DFT results

At the r2SCAN+rVV10 on r2SCAN geometries level, one impact of a neutral 25 eV Kr atom on Si(100)-(2×1), with one Br on each dimer atom (incident along the normal, on a line that passes 0.93 Å from Br 2.1 Å above the top and 0.70 Å from Si at the top, slab at 0 K, at the moment of the greatest force on the projectile) (remark: not checked against measurements; one trajectory, not a mean) shows a potential energy (relative to the slab at rest and the projectile far away) of 10.60 eV. At the r2SCAN meta-GGA level, one impact of a neutral 50 eV Ar atom on pristine (100)-oriented Si0.5Ge0.5 surface with p(2×2)-ordered asymmetric dimers (normal incidence, impact line 0.68 Å from a Ge atom 4.4 Å below the top and 1.25 Å from a Si atom 5.8 Å below the top, slab at 0 K, at peak force on the projectile) (remark: not checked against measurements; one trajectory, not a mean) shows a potential energy (relative to the slab at rest and the projectile far away) of 32.65 eV. At the RPBE on r2SCAN geometries level, one impact of a neutral 35 eV Ar atom on rearranged amorphous Si3N4 with F and NH (along the normal, straight-in line passing 1.77 Å from H (z = +0.7 Å) and 1.30 Å from N (z = 0), z from the top, slab at 0 K, when the projectile feels its largest force) (remark: not checked against measurements; one trajectory, not a mean; a learned potential made the glass) shows a potential energy (relative to the slab at rest and the projectile far away) of 16.54 eV. At the r2SCAN+rVV10 on r2SCAN geometries level, one impact of a neutral 50 eV Ne atom on fluorinated m-HfO2(-111) (18.3 F/nm²) (impinging normally, impact parameters 1.14 Å (F, 1.0 Å above the top) and 1.30 Å (Hf, 0.5 Å below the top), slab 0 K, at the peak-force instant for the projectile) (remark: not checked against measurements; one trajectory, not a mean) shows a potential energy (relative to the slab at rest and the projectile far away) of 22.87 eV. At the PBEsol on r2SCAN geometries level, one impact of a neutral 15 eV Ar atom on amorphous SiO2 with 4.1 nm⁻² Si-CH3 (incident along the normal, aimed at a point 0.1 Å from the highest Si atom, on a line that passes 1.28 Å from H 1.7 Å above the top and 1.40 Å from C 0.8 Å above the top, slab at 0 K, at the moment of the greatest force on the projectile) (remark: not checked against measurements; one trajectory, not a mean; a learned potential made the glass) shows a potential energy (relative to the slab at rest and the projectile far away) of 7.85 eV.